crystal  space group  system  theory  metastable (1+/0) charge transition level above the VBM [eV]  metastable (1+/0) charge transition level below the CBM [eV]  metastable (0/1-) charge transition level above the VBM [eV]  metastable (0/1-) charge transition level below the CBM [eV]  metastable (1-/2-) charge transition level above the VBM [eV]  metastable (1-/2-) charge transition level below the CBM [eV]
polar orthorhombic HfO₂  Pca2₁, no. 29  O–Zr complex (Oᵢ–Zr_Hf)  HSE06 hybrid DFT  0.77  5.32  2.92  3.17  1.81  4.28